Simulation summary

Sr2Ir3AgSn4 (P-4m2), neutral Ir-on-Sn antisite (site 2 of 3), 30-atom simulation cell by mBEEF -> N(E) within ~0.4 eV of EF 0.643 states/eV per atom
Pt2PdTe4Se2 (Cm) by rVV10 -> N(E) within ~0.4 eV of EF 0.397 states/eV per atom, ΔH_mix relative to Pt2PdTe6 (P-31m) and Pt2PdSe6 (P-31m) 9.549 meV per atom
Sn4Sb2TeSe (Fmm2) by OFR2 -> N(E) within ~0.4 eV of EF 0.440 states/eV per atom
YSc2Al (P4/mmm) by SCAN+rVV10 -> N(E) within ~0.4 eV of EF 1.193 states/eV per atom